Simulation summary

crystal, space group, system, functional, result
NaSbO2, "C2/c, monoclinic", -, PBE, low-frequency dielectric constant 18.6
Na2CuInP2, -, "film with its surfaces parallel to the (001) planes, thickness ~7 Å, Hg replacing the outermost Na atoms", PBE, density of electronic states g(E) within roughly 0.2 eV on either side of the Fermi level 0.515 states/eV per atom